First-principles data

formula; case; theory; remark; reaction barrier referenced to the separately adsorbed reactants [eV]
reaction H2O* + O* → 2 OH* on Si-terminated NbSi2(10-12) precovered with 13.7 O per nm²; periodic surface cell of 1.53 square nanometres; r2SCAN+rVV10//rev-vdW-DF2; "the same calculation in rev-vdW-DF2 missed its lab check on clean surfaces' barriers; the surface itself rearranges; the layer rearranges into a lower form than its reference; the layer rearranges into a higher form than its reference, and a lower one may exist; the layer has a lower arrangement that the search missed; may include a further rebuilding of the surface; the barrier may be too low, as DFT didn't follow the whole path"; 0.06